WC predicts that ScPS2Se2 (C2) has a hole conductivity effective mass (directional harmonic mean) of 1.086 m_e. TASK predicts that Al3 As1 In1 Sb3 (R3m) has a hole conductivity effective mass (directional harmonic mean) of 0.217 m_e. HISS gives Br6 Cd1 Ir1 Rb1 (P312) (remark: doubtful) a hole conductivity effective mass (directional harmonic mean) of 2.575 m_e. r2SCAN predicts that Al4 In1 N5 (R-3m) has a hole conductivity effective mass (directional harmonic mean) of 0.829 m_e. PBEsol predicts that Ge1 Hf1 Mg1 O5 (Cmc2<sub>1</sub>) (remark: doubtful) has a hole conductivity effective mass (directional harmonic mean) of 2.708 m_e. r²SCAN+rVV10 predicts that Br6 In1 Y1 (C2) (remark: doubtful) has a hole conductivity effective mass (directional harmonic mean) of 1.493 m_e. OFR2 gives ScAuO2 (R-3m) a hole conductivity effective mass (directional harmonic mean) of 0.386 m_e. r²SCAN+SOC gives Fr2 H6 Pd1 (Fm-3m) a hole conductivity effective mass (directional harmonic mean) of 1.403 m_e. AM05 gives KLiNb2O6 (R3) (remark: doubtful) a hole conductivity effective mass (directional harmonic mean) of 1.596 m_e. AM05 predicts that BaO4IBr (Aea2) has a hole conductivity effective mass (directional harmonic mean) of 1.492 m_e. r²SCAN+SOC gives AgScSiSe4 (I-4) a hole conductivity effective mass (directional harmonic mean) of 1.740 m_e. TASK gives Sc2Si4O11 (P-1) (remark: doubtful) a hole conductivity effective mass (directional harmonic mean) of 6.829 m_e.